compound	symmetry	system	functional	result
HfV3	P4/nmm	-	LDA	density of states within about 0.2 eV of the Fermi energy 1.476 states/eV per atom
NbSiSe	P4/nmm	ε_biax = +0.8% in the (001) plane	LDA (VWN)	density of states within about 0.2 eV of the Fermi energy 0.451 states/eV per atom
CoCuAuNi2	P4mm	-	TM	density of states within about 0.2 eV of the Fermi energy 0.932 states/eV per atom; spin polarization ratio near the Fermi energy -56.63 %; max. atomic spin moment ms 1.809 μ_B
YbCo2Ga2	I4/mmm	ε_biax = -2% in the (001) plane	MN12-SX	density of states within about 0.2 eV of the Fermi energy 0.524 states/eV per atom
Bi-IV	Cmce	-2% uniaxial strain along [010]	PBEsol+D3(BJ)	density of states within about 0.2 eV of the Fermi energy 0.547 states/eV per atom
Ca4RhAl3	Pmm2	on the lattice of Ca4RhGa3	PBEsol	density of states within about 0.2 eV of the Fermi energy 0.589 states/eV per atom
V4ZnSnC2	P-6m2	-	BEEF-vdW	density of states within about 0.2 eV of the Fermi energy 0.699 states/eV per atom
Ta4Pd3Au	Pm	ε_biax = -0.5% in the (100) plane	PBEsol	density of states within about 0.2 eV of the Fermi energy 0.706 states/eV per atom
NiAg5In4	C2/m	-	r²SCAN	density of states within about 0.2 eV of the Fermi energy 0.415 states/eV per atom
Y2MnZn4Ga3	P-4m2	-	LDA	density of states within about 0.2 eV of the Fermi energy 0.491 states/eV per atom; spin polarization ratio near the Fermi energy -13.29 %; max. atomic spin moment ms 3.025 μ_B
CaAuLi3	I4mm	-	LAK	density of states within about 0.2 eV of the Fermi energy 0.472 states/eV per atom
HfNbCoSi2	C2/m	+3% biaxial strain in the (010) plane, other dimensions held	HSE06	density of states within about 0.2 eV of the Fermi energy 0.394 states/eV per atom; strain energy per atom 34.99 meV/atom; average in-plane normal stress (+ tensile, − compressive) 11.78 GPa